First-principles data

formula & symmetry & method & mean atomic volume [Å³/atom] \\
\hline
AlBN2 & P3m1 & PBE & 8.3 \\